Simulation summary

With LDA, we obtain for MnSF (space group No. 156) (remark: not the ground state; doubtful: it includes the strain energy of another functional's geometry) a heat of formation of -1.2 eV/atom.
With N12, we obtain for Si10GeC (space group No. 8) a heat of formation of 0.1 eV/atom.
With vdW-DF-cx, we obtain for Sr2MgCd3In2Sn2 (space group No. 5) (remark: doubtful: it includes the strain energy of another functional's geometry) a heat of formation of -0.4 eV/atom.
Calculations on Ba3NBi (space group P63/mmc) with PBEsol yield a heat of formation of -0.9 eV/atom.